crystal; symmetry; system; functional; remark; result
rutile zinc(II) fluoride; -; Sc atom occupying a Zn lattice site; r2SCAN with HSE06 band edges; further charges may be stable; "unpaired electron count at charge +1 0.00; unpaired electron count at charge 0 1"
Sr3CaHf4O12; Pm, no. 6; Li atom occupying a Ca lattice site; r2SCAN with HSE06 band edges; -; "unpaired electron count at charge +1 0.00; unpaired electron count at charge 0 1; unpaired electron count at charge -1 0.00"
SrTiSiO5; C2/c, no. 15; Ti-on-Sr antisite defect; r2SCAN with HSE06 band edges; further charges may be stable; "unpaired electron count at charge +2 0.00; unpaired electron count at charge +1 1; unpaired electron count at charge 0 2"
GeSi7; P-43m, no. 215; N atom occupying a Ge lattice site; r2SCAN with HSE06 band edges; -; "unpaired electron count at charge +1 0.00; unpaired electron count at charge 0 1; unpaired electron count at charge -1 0.00"